Computed values

crystal  symmetry  functional  result
Ag$_3$Sc$_3$Te$_8$Zr  R-3m  r²SCAN+rVV10  hole mass (in the ab plane) 0.17 m_e; hole mass (along c) 1.0 m_e
AgO$_8$P$_2$Sb  P-3  r2SCAN meta-GGA  hole mass (in the ab plane) 4.2 m_e; hole mass (along c) 6.9 m_e
F$_8$OSb$_2$  P2/c  r²SCAN+rVV10  hole mass (at 2° from a) 15 m_e
FO$_{10}$Si$_3$Y$_3$  P2$_1$/c  r2SCAN meta-GGA  hole mass (along b) 3.0 m_e; hole mass (at 9° from [10−1]) 21 m_e
C$_6$H$_{16}$I$_2$N$_2$Pt  C2/c  r²SCAN+rVV10  hole mass (at 3° from [101]) 4.0 m_e; hole mass (along b) 9.4 m_e; hole mass (at 13° from [10−1]) 11 m_e
Cs2LiV3F12  R-3  r²SCAN+U  hole mass (in the ab plane) 28 m_e
C3H9AlCl2OSi  P21/c  r²SCAN+rVV10  hole mass (along a) 3.2 m_e; hole mass (along b) 38 m_e
N$_2$RaTh  P6$_3$/mmc  r2SCAN meta-GGA  hole mass (in the ab plane) 0.85 m_e; hole mass (along c) 0.75 m_e